compound & symmetry & case & method & remark & result \\
\hline
MgBeZn2Se4 & I-42m & - & GGA-PBEsol & - & energy of formation -0.82 eV/atom \\
V$_{2}$CsS$_{2}$O & P4/mmm & - & r²SCAN & - & energy of formation -1.80 eV/atom \\
Re$_{7}$V & P4/mmm & in the unit cell of VW$_{7}$ & OFR2 & - & density of states within about 0.2 eV of the Fermi level 0.939 states/eV per atom \\
RhUSi$_{5}$ & P4/mmm & - & LDA & - & density of states within about 0.2 eV of the Fermi level 0.852 states/eV per atom \\
Cd$_{2}$Mn & P4/mmm & in the unit cell of MnAl$_{2}$ & TM & - & density of states within about 0.2 eV of the Fermi level 0.836 states/eV per atom; spin polarisation near the Fermi level -51.68 %; largest spin moment on one atom 2.452 μB \\
HgCd$_{5}$S$_{3}$Te$_{3}$ & Cm & (001) in-plane biaxial strain of +1.6% & HSE & - & volume 30.6 Å³/atom \\
Ni9AuPb2 & P4/mmm & - & GGA-PBEsol & - & energy of formation 0.12 eV/atom \\
AlAuZnTe$_{4}$ & I$\bar{4}$ & - & PET-OMAD-S (machine-learned potential) & - & lowest optical phonon at the zone centre (negative if imaginary) 44.11 cm⁻¹ \\
IrAsS & Pmn2$_{1}$ & - & GGA-PBEsol & - & volume 16.7 Å³/atom \\
Bi$_{2}$Sb$_{2}$STe$_{5}$ & - & two-dimensional crystal & GGA-PBEsol & - & electron affinity 4.45 eV \\
FePb$_{2}$SbO$_{6}$ & Fm$\bar{3}$m & - & r²SCAN & not the ground state & net moment 0.50 μB/atom \\
SbSeCl & C2 & - & SG4 & doubtful: it includes the strain energy of another functional's geometry & energy relative to the P21/m order 80.48 meV/atom \\
NiVBaP$_{2}$ & I$\bar{4}$m2 & (001) in-plane biaxial strain of +2% & HSE & - & calculated band gap 0.00 eV \\
VWS2Se2 & P-6m2 & - & rMS-RPBEl & - & net moment 0.15 μB/atom \\
PtFeBa$_{2}$N & P4/mmm & P = 4 GPa & r2SCAN+rVV10 & doubtful: differences from other cells or methods may come from unequal k-meshes, smearings or other settings & largest spin moment on one atom 2.348 μB \\
SnTiBa$_{2}$O$_{6}$ & Fm$\bar{3}$m & - & SCAN+rVV10 & - & volume 13.3 Å³/atom \\